DFT results

BEEF-vdW run on TiSiC2 in P-4m2 finished: elastic constant C13 = 123.9 GPa, elastic constant C33 = 291.2 GPa, elastic constant C44 = 57.61 GPa, Poisson's ratio (Hill average) = 0.335, longitudinal speed of sound in a polycrystal = 8.694 km/s, transverse speed of sound in a polycrystal = 4.330 km/s